Formula	System	Functional	Remark	Core-electron binding energy shift ΔCEBE of In 3d from the In mean in the defect-free film [eV]
In-Ga-Zn oxide (amorphous, 5:1:6 metal atomic ratio)	In atom (neighbours O at 2.04, 2.04, 2.06 and 2.06 Å; nearest metal Ga at 3.16 Å; 2.24 Å from the defect) at an O vacancy (charge +2; the missing O was bonded to 2 In and 2 Zn; nearest metals Zn at 2.2 Å, In at 2.2 Å, Zn at 2.6 Å, In at 2.6 Å and Ga at 3.3 Å)	HSE06 ΔSCF on r²SCAN geometries	not checked against measurements; a learned potential made the glass; without the cell's charged background, about 0.2 eV higher per unit of positive charge	0.76
amorphous oxide of In and Zn in the atomic ratio 1:3	In atom (neighbours O at 2.05, 2.17, 2.19, 2.27 and 2.29 Å; nearest metal Zn at 2.96 Å; 3.04 Å from the defect) at interstitial H (charge +1; as a hydroxyl; nearest metals Zn at 2.3 Å, Zn at 2.5 Å, In at 2.8 Å, In at 2.8 Å and In at 3.0 Å)	HSE06 ΔSCF on r²SCAN geometries	not checked against measurements; a learned potential made the glass; includes a lasting rearrangement of the glass; without the cell's charged background, about 0.2 eV higher per unit of positive charge	0.36
In-Ga-Zn oxide (amorphous, 2:1:3 metal atomic ratio)	In atom (with a share of the trapped electrons; neighbours O at 2.08, 2.21, 2.22 and 2.32 Å; nearest metal Zn at 2.71 Å; 2.45 Å from the defect) at an O vacancy holding one H (charge -1; as H on metal; the missing O was bonded to 2 In and 1 Ga; nearest metals Ga at 2.0 Å, In at 2.4 Å, In at 2.4 Å, Zn at 3.1 Å and Ga at 3.1 Å)	LAK ΔSCF on r²SCAN geometries	not checked against measurements; a learned potential made the glass; it may ionize in a larger cell; metals trap two of the electrons, and in HSE06 such forms are almost never as stable as charge +1; includes a lasting rearrangement of the glass; without the cell's charged background, about 0.2 eV higher per unit of positive charge	-0.33
In-Ga-Zn oxide (amorphous, 4:1:1 metal atomic ratio)	In atom (with a share of the trapped electrons; neighbours O at 2.09, 2.10, 2.21 and 2.29 Å; nearest metal In at 2.97 Å; 1.62 Å from the defect) at an O vacancy (charge 0; the missing O was bonded to 4 In; nearest metals In at 1.6 Å, In at 1.9 Å, In at 2.0 Å, In at 2.7 Å and In at 3.6 Å)	LAK ΔSCF on r²SCAN geometries	not checked against measurements; a learned potential made the glass	-0.24